{"formula": "KRh5ZnP2", "sg": "P4/mmm", "xc": "r²SCAN", "formation energy [eV per atom]": -0.45}
{"formula": "LiAuCl2", "sg": "P2/c, monoclinic", "xc": "r²SCAN", "formation energy [eV per atom]": -1.17}
{"formula": "KScTi2O6", "sg": "Amm2, orthorhombic", "xc": "r²SCAN", "formation energy [eV per atom]": -3.25}
{"formula": "OsSbTe", "sg": "P21/c, monoclinic", "case": "without spin polarization", "xc": "PBE", "formation energy [eV per atom]": -0.06}